Simulation summary

PBEsol on HSE06 geometries predicts that N on Si's site in zinc-blende SiGe (F-43m) (an ordered alloy, charge 0, spin 1/2, about Td symmetry, nucleus: Ge with 4 Si at 2.40 to 2.43 Å, 4.1 Å from the atom with the most spin, mean of 12 alike) (remark: the isotropic part lacks core polarization) has an isotropic ⁷³Ge hyperfine constant of -9.39 MHz and a ⁷³Ge axial hyperfine parameter b (defined by A∥ = a + 2b) of -0.43 MHz.

DD-PBE0 on HSE06 geometries gives the Vac_Ge–Hᵢ center in rutile GeO₂ (P4₂/mnm) (charge -2, spin 1/2, about Cs symmetry, nucleus: Ge with 6 O at 1.78 to 1.95 Å, 3.37 Å from the atom with the most spin, mean of 2 alike) (remark: the isotropic part lacks core polarization) an isotropic ⁷³Ge hyperfine constant of 0.84 MHz and a ⁷³Ge axial hyperfine parameter b (defined by A∥ = a + 2b) of -0.08 MHz.

PBEsol on HSE06 geometries predicts that the B_Ge–Vac_Ge center in diamond-cubic Ge (Fd3̄m) (at the measured lattice, charge 0, spin 1/2, about Cs symmetry, nucleus: Ge with 4 Ge at 2.45 to 2.47 Å, 2.47 Å from the atom with the most spin, mean of 2 alike) (remark: sensitive to the k-mesh; the isotropic part lacks core polarization) has an isotropic ⁷³Ge hyperfine constant of -7.17 MHz and a ⁷³Ge axial hyperfine parameter b (defined by A∥ = a + 2b) of -1.77 MHz.

PBEsol on HSE06 geometries predicts that the Ge_Si–Oᵢ center in low quartz (SiO₂) (charge +2, spin 1, about C1 symmetry, nucleus: Ge with 4 O at 1.69 to 1.91 Å, part of the defect, 3.3 Å from the atom with the most spin) (remark: the isotropic part lacks core polarization) has an isotropic ⁷³Ge hyperfine constant of 0.41 MHz and a ⁷³Ge axial hyperfine parameter b (defined by A∥ = a + 2b) of -0.06 MHz.